Simulation summary

Buckingham (force field) run on TiO2-B, [001]–[010] shear strain: +4.5% finished: strain energy per atom = 2.718 meV per atom, shear stress = 1.649 GPa
MS0 run on AlIn4N3Sb2 [Imm2] (remark: doubtful: it includes the strain energy of another functional's geometry) finished: E_form = 0.02 eV atom⁻¹
HSE06+D3 run on Sn3HfS6Se2 [P3m1] finished: calculated band gap Eg = 1.21 eV
HSE run on Ag2Au [Immm] (remark: doubtful: it includes the strain energy of another functional's geometry) finished: E_form = -0.03 eV atom⁻¹
PBEsol+D3 run on CaSr2BaS4 [Cmmm], (001) biaxial strain, ε = -3% finished: reciprocal of the direction-averaged inverse hole effective mass = 0.468 m₀, strain energy per atom = 16.87 meV per atom, mean in-plane stress σ∥ (positive = tensile) = -3.575 GPa
LAK run on Ni2CoNb3Si3 [P3m1] (remark: doubtful: it includes the strain energy of another functional's geometry) finished: E_form = -0.11 eV atom⁻¹
mBJ run on Si [P4_2/mnm] finished: median optical transition energy = 4.607 eV
r²SCAN run on MgSnCSe [Pmm2] finished: density = 4.677 g/cm^3, ⟨dNN⟩ = 2.272 Å